Calculated properties

| formula | case | method | remark | ¹¹⁵In quadrupole coupling C_Q (eQV_zz/h) [MHz] | EFG asymmetry parameter η |
|---|---|---|---|---|---|
| amorphous InGaZnO4 generated with a cooling rate of 3 K/ps | In atom (bonded to 5 O; 2.97 Å from the defect) at interstitial H (charge +1; as a hydroxyl; nearest metals Zn at 2.4 Å, Zn at 2.5 Å, In at 2.6 Å, Ga at 2.9 Å and In at 3.0 Å) | DFT-r2SCAN | such values missed their lab check, which had only other elements; a learned potential made the glass; includes a lasting rearrangement of the glass | 201 | 0.71 |
| amorphous InGaZnO_x (In/Ga/Zn molar ratio 5/1/3) | In atom (bonded to 6 O; 3.48 Å from the defect) at interstitial H (charge -1; as a hydroxyl; nearest metals Zn at 2.6 Å, In at 2.6 Å, Zn at 3.0 Å, In at 3.0 Å and In at 3.2 Å) | DFT-r2SCAN | such values missed their lab check, which had only other elements; a learned potential made the glass; it may ionize in a larger cell; metals trap two of the electrons, and in HSE06 such forms are almost never as stable as charge +1; includes a lasting rearrangement of the glass | -160 | 0.28 |